DFT results

- SbTaO4 (space group Pmn21): SevenNet-l3i5 (machine-learned potential) lowest optical phonon at the zone centre (negative if imaginary) -63.17 cm⁻¹